[PBE+D3(BJ)] H2ZnO2 (space group P-3m1), sheet, 2 layers: ionization potential (IP) = 3.88 eV
[DFT (PBE)] Ga7AsSb6 (space group R3m, no. 160): near-Fermi-level density of states (DOS, window half-width ≈ 0.4 eV) = 0.049 states/eV per atom
[DFT (PBE)] Bi2O2Se (space group I4/mmm, no. 139), Cl incorporated on the Se sublattice (Cl_Se), 1/5 substitution: a-axis length = 3.968 Å, cell parameter along the c axis = 12.23 Å, ⟨d⟩ from the doped site to its 20 NNs = 3.604 Å, per-atom volume change ΔV/V0 = 0.684 %
[PBE0@PBE] Sb2Se2Te (space group R3m), neutral Te vacancy, under +2% of biaxial strain in the (0001) plane, 35-atom cell: calculated widest DOS gap near the Fermi level EF = 1.119 eV, calculated HOMO-LUMO gap = 1.119 eV